{"compound": "NbIr", "space_group": "Cmcm", "method": "r²SCAN", "calculated Eg [eV]": 0.00, "experimental value": "NbIr (phase not stated): band gap = 0 eV (a metal, no gap)"}
{"compound": "Pb2Sn2S3Se", "space_group": "#8", "method": "r²SCAN", "lattice constant a [Å]": 13.94, "cell length b [Å]": 4.192, "cell length c [Å]": 7.466, "crystal density [g/cm^3]": 6.413, "⟨dNN⟩ [Å]": 2.800, "conventional unit cell angle β [deg]": 101.0}
{"compound": "lead aluminum sulfide (PbAl2S4)", "space_group": "#97", "method": "HISS", "remark": "without LO-TO splitting", "ω_max(Γ) [cm^-1]": 527}
{"compound": "CsCdHgGaSe4", "space_group": "C2", "method": "r2SCAN+D4", "calculated Eg [eV]": 1.55}
{"compound": "SnAg4In3", "space_group": "P-6m2", "method": "HSEsol", "calculated Eg [eV]": 0.00}
{"compound": "ordered CdS0.2Se0.8", "space_group": "#160", "method": "r²SCAN", "CBM effective mass [m₀]": 0.10}
{"compound": "YBi3Se4F4", "space_group": "#156", "method": "r2SCAN+D3(BJ)", "CBM effective mass [m₀]": 0.41}
{"compound": "Ga2S2Te", "space_group": "#9", "method": "GGA-PBEsol", "average ε∞": 7.448, "mean long-wavelength refractive index": 2.729}
{"compound": "BaCaAg2Te2F2", "space_group": "#99", "method": "r²SCAN", "static relative permittivity": 15.8}
{"compound": "B5N3PAs", "space_group": "#44", "method": "evGW0@r2SCAN", "calculated Eg [eV]": 1.38}
{"compound": "InAlBAs3", "space_group": "P3m1", "method": "MACE-MPA-0 (machine-learned potential)", "lowest zone-center optical phonon frequency (negative if imaginary) [cm^-1]": 46.87}
{"compound": "Mn-Au-Ga compound MnAu2Ga", "space_group": "#225", "system": "-1.2% uniaxial strain along [110]", "method": "SCAN+rVV10", "calculated Eg [eV]": 0.00}